Computed values

Au4Ag3In2 (C2/m), (001) surface, 8.4 Å film / HSEsol / computed VBM–CBM gap: 0.00 eV
Ti4Mo3 (C2/m), (110) surface, 8.0 Å film / r²SCAN+SOC / computed VBM–CBM gap: 0.00 eV
platinum digermanide(110) surface (Pnnm), film thickness 4.2 Å / WC / computed VBM–CBM gap: 0.00 eV; vs lab value: bulk PtGe2 (Pnnm): band gap 0 eV (metallic, no gap)
Hf₂PtNiSi₂ (R3m) / HISS / computed VBM–CBM gap: 1.24 eV
CaZn₂AlSi(100) surface (Imm2), film thickness 12.0 Å / r²SCAN+D3(BJ) / computed VBM–CBM gap: 0.00 eV
HfIn₂(010) surface (Cmmm), film thickness 20.2 Å / HSE06 hybrid DFT / computed VBM–CBM gap: 0.00 eV
LaCoNiP2, (100) film, about 8 Å thick, with Y for the outermost La / HSE06 hybrid DFT / computed VBM–CBM gap: 0.00 eV
PbMnBr4 (P2/m) / rVV10 / computed VBM–CBM gap: 1.76 eV
NaMg₂AlSeS₃ (Cm) / DD-PBE0 / computed VBM–CBM gap: 4.70 eV
Mo2TaNb3Al2C6 (Pm) / r2SCAN meta-GGA / computed VBM–CBM gap: 0.00 eV
MgIn₈(001) surface (I4/mmm), film thickness 9.8 Å / r2SCAN meta-GGA / computed VBM–CBM gap: 0.00 eV
Heusler NbCo2Al (Fm-3m), (110) surface, 6.3 Å film / r2SCAN meta-GGA / computed VBM–CBM gap: 0.00 eV
Pb2Sn2Se2STe (Pmm2) / revTPSS / computed VBM–CBM gap: 0.00 eV
ScCo₆Ge₆(101̄1) surface (P6/mmm), film thickness 3.8 Å / r²SCAN+rVV10 / computed VBM–CBM gap: 0.00 eV
ZrMo2Se4Te2 (Cm) / HSEsol / computed VBM–CBM gap: 0.00 eV
Rh₃Cu(112̄0) surface (P6̄m2), film thickness 8.0 Å / DFT-LDA / computed VBM–CBM gap: 0.00 eV